DFT results

Task: estimate the DFT-r2SCAN result for Pd₃Cu₂In₂ [C2/m].
Answer: density of states within about 0.2 eV of the Fermi energy 0.338 states/eV per atom

Q: What does DFT-PBEsol give for FeTi₂Ga₂ [P4/mbm]?
A: The density of states within about 0.2 eV of the Fermi energy is 0.620 states/eV per atom, the spin polarisation in the vicinity of the Fermi level is -0.22 % and the largest on-site spin moment is 1.592 Bohr magnetons.

Task: estimate the DFT-HSE06 result for V3Nb2Al [P4/mmm].
Answer: density of states within about 0.2 eV of the Fermi energy 0.708 states/eV per atom

Q: What does DFT-r2SCAN give for CaRhFeGe₂ [I4̄m2]?
A: The density of states within about 0.2 eV of the Fermi energy is 0.643 states/eV per atom, the spin polarisation in the vicinity of the Fermi level is -20.73 % and the largest on-site spin moment is 2.702 Bohr magnetons.

Q: What does DFT-HSE06 give for Hf₆NiGa₂ [P6̄2m]?
A: The density of states within about 0.2 eV of the Fermi energy is 0.618 states/eV per atom.

Task: estimate the OFR2 result for V6RhPd [Pm-3].
Answer: density of states within about 0.2 eV of the Fermi energy 1.152 states/eV per atom

Q: What does LAK give for TiSiGe [Fdd2] (+1% uniaxial strain along [100])?
A: The density of states within about 0.2 eV of the Fermi energy is 0.332 states/eV per atom.

Task: estimate the DFT-HSE06 result for Hg4SrAs2 [R-3m] (-2.4% uniaxial strain along [11-20]).
Answer: density of states within about 0.2 eV of the Fermi energy 0.258 states/eV per atom

Task: estimate the DFT-r2SCAN result for VRu₂NbN₄ [P3m1].
Answer: density of states within about 0.2 eV of the Fermi energy 0.570 states/eV per atom

Task: estimate the optB88-vdW result for Ag4Co [Ibam] (+0.75% uniaxial strain along [100]).
Answer: density of states within about 0.2 eV of the Fermi energy 0.722 states/eV per atom, spin polarisation in the vicinity of the Fermi level -60.38 % and largest on-site spin moment 1.546 Bohr magnetons

Task: estimate the DFT (LDA) result for TiSnSSe₃ [Cm] ((100) plane strained biaxially by +2%).
Answer: density of states within about 0.2 eV of the Fermi energy 0.366 states/eV per atom

Q: What does HSEsol give for Mg₄Pd₂GaAl [P6̄m2]?
A: The density of states within about 0.2 eV of the Fermi energy is 0.228 states/eV per atom.

Q: What does DFT-r2SCAN give for AgCuAu₂Sn₂ [Immm] (uniaxial [100] strain of +1%)?
A: The density of states within about 0.2 eV of the Fermi energy is 0.315 states/eV per atom, the E_strain is 0.387 meV/atom and the uniaxial stress σ (positive in tension) is 0.630 GPa.

Task: estimate the DFT-HSE06 result for Zn₂GaAl [C2/m] (ε_biax = +2.4% in the (001) plane, all other strains zero) (remark: doubtful: it relaxed to a cell whose proportions differ from the given one's by over 8%).
Answer: density of states within about 0.2 eV of the Fermi energy 0.300 states/eV per atom, mean magnitude of the group velocity on the Fermi surface 13.80 10⁵ m/s, E_strain 10.08 meV/atom and half-trace of the in-plane stress tensor (compression negative) 3.650 GPa

Task: estimate the WC result for TiFeCoGe [F4̄3m] (in the CrFeCoGe lattice).
Answer: density of states within about 0.2 eV of the Fermi energy 0.510 states/eV per atom, mean magnitude of the group velocity on the Fermi surface 2.150 10⁵ m/s, spin polarisation in the vicinity of the Fermi level 96.92 % and largest on-site spin moment 0.600 Bohr magnetons

Task: estimate the DFT-PBEsol result for Sr2RhZn [P21/m].
Answer: density of states within about 0.2 eV of the Fermi energy 0.459 states/eV per atom and ΔE (vs. R3m phase) 33.52 meV/atom